First-principles data

crystal; symmetry; system; theory; result
magnesium zirconium telluride (MgZrTe2); #194; -; vdW-DF2; V/N 28 Å³/atom
C6FI2N3O6; #5; under uniaxial strain of -1% in the [001] direction; HSE06+D3; "lattice parameter a 11.13 angstrom; unit-cell parameter b 8.770 angstrom; lattice parameter c 6.311 angstrom; density 2.618 g/cm^3; average nearest-neighbor distance 1.372 angstrom; min. F–1NN distance 1.315 angstrom"
nickel antimonide (Ni3Sb); #194; P = 5 GPa; PBEsol+DMFT; "maximum long-time d-shell magnetic moment in the paramagnetic phase 0.081 μB; largest unscreened (instantaneous) d-shell local moment 0.969 μB; QP mass enhancement 1.464"
NaBaHgBi; F-43m; +1% biaxial strain in the (111) plane; hybrid DFT (HSE06); "theoretical lowest direct bandgap 1.047 eV; strain-induced change in total energy 0.613 meV atom⁻¹; average of the two in-plane principal stresses (tension taken as positive) 0.375 GPa"